{"compound": "VNi3Se4 (vanadium nickel selenide)", "space_group": "P-42m", "method": "PET-OMat-S (machine-learned potential)", "volume per atom [Å³ per atom]": 20}
{"compound": "OsTlBr6 (osmium thallium bromide)", "space_group": "R-3m", "system": "+1.5% [11-20] uniaxial strain", "method": "r2SCAN", "direction-averaged hole mass m_h (harmonic mean) [m0]": 1.437, "maximum local spin moment [μB]": 1.990}
{"compound": "ordered Rb0.5K0.5PbSb", "space_group": "P3m1", "method": "PET-MAD-S 1.6 (machine-learned potential)", "formation enthalpy [eV/atom]": -0.5}
{"compound": "ClFH8P2", "space_group": "F-43m", "method": "WC", "remark": "without LO-TO splitting", "top zone-centre optical mode [cm^-1]": 2244}